Crystal & Space group & Case & Functional & Result \\
\hline
rhombohedral AgCu3O2 & R-3m & - & MACE-MPA-0 (machine-learned potential) & wavenumber of the lowest-lying optical phonon at the Brillouin zone centre (negative if imaginary) 57.33 cm-1 \\
monoclinic TiNb2TaC4 & P2/m & Sc_Ta defect, 1 in 4 & PBEsol & density of states N(E) averaged over approximately EF ± 0.4 eV 0.317 states/eV per atom \\
NbSiC2 & P63mc & Sc substituting for Nb, 1 in 8 & PBEsol & density of states N(E) averaged over approximately EF ± 0.4 eV 0.358 states/eV per atom \\
hexagonal Mo3Sn(0001) surface & P63/mmc & 9.3 Å film & PBE & work function 4.53 eV \\